{"formula": "Si-site N complexed with H in the vicinity of the Si(001)–Si4O5N2 interface", "case": "z = 2.1 Å into Si, with z = 0 at interface 1", "xc": "TASK", "remark": "one site in one model; one charge is only metastable; the defect moves or rebonds away from this site; its rebonding leaves an atom further out short of a bond; its depth differs with its charge; the same calculation in HSE06 missed its lab check", "E(-1/-2) − E_V, with E_V of Si [eV]": 1.24}
{"formula": "substitutional N on the Si site near the Si(001) surface covered with Si2N2O", "case": "z = 3.9 Å into Si, with z = 0 at interface 1", "xc": "r2SCAN meta-GGA", "remark": "one site in one model; the same calculation in HSE06 missed its lab check", "E(0/-1) − E_V, with E_V of Si [eV]": 0.53}
{"formula": "an N vacancy near the interface of Si3N4 on Si(001)", "case": "0.3 Å into the amorphous Si3N4 from interface 1", "xc": "HSE06 hybrid DFT", "remark": "one site in one model; the carrier is trapped on other atoms nearby; the defect moves or rebonds away from this site; this method missed its lab check", "E(0/-1) − E_V, with E_V of Si [eV]": 0.46}
{"formula": "V_O+H near the interface of the HfO2/SiO2/Si(001) stack (model 2)", "case": "depth 0.8 Å into a-SiO2 above interface 1, the upper Si(001) face", "xc": "HSE06 hybrid DFT", "remark": "one site in one model; a metastable level; the passivant doesn't stay bonded at the defect; includes a wider rearrangement of the stack; this method missed its lab check", "E(+1/0) − E_V, with E_V of Si [eV]": 0.84}
{"formula": "interstitial H near the interface of SiO2 on Si(110)", "case": "0.3 Å into the Si from interface 1, bonded to 1 Si at charge +1, bonded to 1 Si at charge -1", "xc": "HISS", "remark": "one site in one model; one charge is only metastable; its rebonding leaves an atom further out short of a bond; the same calculation in HSE06 missed its lab check", "E(+1/0) − E_V, with E_V of Si [eV]": 1.49}
{"formula": "substitutional N on the Si site near the Si(001) surface covered with HfO2", "case": "interface 1 (HfO2 on the upper Si(001) face), 1.8 Å into the Si", "xc": "HSE06 hybrid DFT", "remark": "one site in one model; one charge is only metastable; includes a wider rearrangement of the stack; its rebonding leaves an atom further out short of a bond; this method missed its lab check", "E(-1/-2) − E_V, with E_V of Si [eV]": 2.77}